[r2SCAN+rVV10] AlN(10-10), with one NH2 on each top Al and one H on each top N, after adsorbing 6.5 HF per nm², lateral cell area of 0.93 nm²: Bader charge state (average net charge) of newly added H attached to 1 N = 0.39 e, mean H-N bond length for added H bonded to 1 N = 1.014 angstrom